[a dielectric-dependent hybrid+SOC] Pb₀.₅Ca₀.₅SnO₃/BiScO₃ heterostructure grown on BiScO₃(001): valence band discontinuity ΔE_v (positive if higher in Pb0.5Ca0.5SnO3) = -0.101 eV, calculated bandgap of Pb0.5Ca0.5SnO3 = 3.32 eV, calculated bandgap of BiScO₃ = 3.49 eV
[r²SCAN with HSE06 band edges] interface between ZrSi and ZnTe(001) (remark: this method failed a lab check: a barrier's change between two contacts on one III–V crystal; this method failed a lab check: a barrier's change between two nitrides or other such compounds on Si or Ge): electron injection barrier = 1.34 eV, hole injection barrier = 0.621 eV